First-principles data

Within AM05, CuAl2-type Ta2Ni is found to have a N(E) within ~0.2 eV of EF of 0.953 states/eV per atom.